At the PET-OMAD-S (machine-learned potential) level, fluorite-type PtAl₂ (using the PtGa₂ cell parameters) shows a lowest optical phonon frequency at Γ (imaginary shown as negative) of 234.8 1/cm. According to PET-MAD-S 1.6 (machine-learned potential), chalcopyrite AgAlSe₂ (biaxial ε∥ = -1.5%, (110) plane) has a lowest optical phonon frequency at Γ (imaginary shown as negative) of 28.51 1/cm. According to PET-MAD-S 1.6 (machine-learned potential), fluorite-type CoSi₂ (Fm-3m, cubic) (biaxial ε∥ = -0.75%, (110) plane) has a lowest optical phonon frequency at Γ (imaginary shown as negative) of 305.1 1/cm. According to PET-OMat-S (machine-learned potential), Hf₅CN₄ (I4/m, tetragonal) has a lowest optical phonon frequency at Γ (imaginary shown as negative) of 118.9 1/cm. According to LDA+U, ZnHgTe2 (R3m) has a lowest optical phonon frequency at Γ (imaginary shown as negative) of 26.46 1/cm. According to DFT-PBE, hexagonal LaBr₃ has a lowest optical phonon frequency at Γ (imaginary shown as negative) of 66.31 1/cm. According to PET-OMat-S (machine-learned potential), TlInAsCl (Fmmm, orthorhombic) has a lowest optical phonon frequency at Γ (imaginary shown as negative) of 22.68 1/cm. According to MACE-MPA-0 (machine-learned potential), Ru₃Ni₂ (P-3m1, trigonal) has a lowest optical phonon frequency at Γ (imaginary shown as negative) of 62.96 1/cm.